Calculated properties

Within non-spin-polarized r2SCAN+rVV10//rev-vdW-DF2 in VASP, MoI* + H* -> Mo* + HI* on molybdenum(111) (remark: the same calculation in rev-vdW-DF2 missed its lab check; these minima needn't be the lowest) is found to have an E_TS − E_min, with min the local minimum just before the transition state of 2.734 eV.

Within non-spin-polarized r2SCAN+rVV10//rev-vdW-DF2, the reaction ZrI4* + AlH2* → AlH2I* + ZrI3* on D023-ZrAl3(110) (remark: the same calculation in rev-vdW-DF2 missed its lab check; these minima needn't be the lowest) is found to have an E_TS − E_min, with min the local minimum just before the transition state of 0.517 eV and a reverse barrier height measured from the first local minimum past the saddle point of 0.114 eV.

SiClI* → SiI* + Cl* on the (010) surface of NiSi was studied in non-spin-polarized r2SCAN+rVV10//rev-vdW-DF2 in VASP (remark: the same calculation in rev-vdW-DF2 missed its lab check; these minima needn't be the lowest), where its E_TS − E_min, with min the local minimum just before the transition state equals 0.566 eV and its reverse barrier height measured from the first local minimum past the saddle point equals 0.407 eV.

Within non-spin-polarized r2SCAN+rVV10//rev-vdW-DF2 in VASP, the reaction AlH(CH3)* → Al(CH3)* + H* on θ-CuAl2(101) (remark: the same calculation in rev-vdW-DF2 missed its lab check; these minima needn't be the lowest) is found to have an E_TS − E_min, with min the local minimum just before the transition state of 0.156 eV and a reverse barrier height measured from the first local minimum past the saddle point of 0.482 eV.